First-principles data

| compound | symmetry | system | functional | remark | nearest-neighbour B–O distance, charge state +2 [angstrom] | Δr(B) from the lattice site, q = +2 [angstrom] |
|---|---|---|---|---|---|---|
| monoclinic zirconia | P2$_1$/c, No. 14 | B$_\text{Zr}$ defect | r2SCAN meta-GGA | this charge state isn't settled | 1.37 | 1.35 |